Computed values

DFT-HSE06 run on Lu15BiO24 (R-3, No. 148) finished: calculated lowest direct bandgap = 4.37 eV, calculated band gap in the presence of spin-orbit coupling = 3.96 eV
r2SCAN+U run on NiHf(BO3)2 (R-3, No. 148) finished: calculated lowest direct bandgap = 4.27 eV, calculated band gap in the presence of spin-orbit coupling = 4.26 eV
r2SCAN, against HSE06's band edges run on LaIrO3 (Pnma, No. 62), Ca_{La} center finished: deepest defect energy level (above the VBM or below the CBM, whichever is closer) = 0.19 eV, acceptor level above the VBM = 0.19 eV
DFT-HSE06 run on Sc7RhO12 (C2/c, No. 15) finished: E_f = -3.38 eV per atom
HSEsol run on Mg12Cd5InSe6S12 (Cm, No. 8) finished: V/N = 24.3 Å^3/atom
the study of a defect (r2SCAN, against HSE06's band edges) run on Zn4Ta2O9 (P-3c1, No. 165), H_{i} center finished: defect formation energy at mid-gap under the most favorable growth conditions = 0.63 eV
DFT-HSE06 run on Ni2Cu2Zn3Sn (R-3m, No. 166) finished: ρ_calc = 8.73 g/cm³, ΔE vs. competing phases = 21 meV atom⁻¹
DFT-HSE06 run on Ba3HfO5 (Amm2, No. 38) finished: calculated lowest direct bandgap = 4.18 eV, calculated band gap in the presence of spin-orbit coupling = 4.06 eV